According to r2SCAN, Lu3Si on top of amorphous HfO2 (remark: a learned potential made the glass) has a workfunction of the detached gate metal of 3.142 eV and a work of separation W_sep without relaxation of 3.915 J/m2. At the r²SCAN+rVV10 level, a tetragonal MoO2(101)/L10 NbIr(101) stack shows a work of separation per unit area of 3.93 J/m2 and a shortest distance across the interface of 1.99 Å. At the r²SCAN+rVV10 level, a rhombohedral GeSb2Te4(0001)/cubic Cu3TaS4(110) stack shows a work of separation per unit area of 0.49 J/m2, a shortest distance across the interface of 2.48 Å and an interfacial dipole shift of -0.37 eV. According to r²SCAN+rVV10 with HSE06 band edges, tetragonal CdSnP2(110) on top of tetragonal AlInP2(112) [zincblende (110)], lattice match 3 (remark: not checked against measurements) has a barrier height for holes going from CdSnP2 to AlInP2 of 0.32 eV and a barrier height for electrons going from AlInP2 to CdSnP2 of -0.67 eV.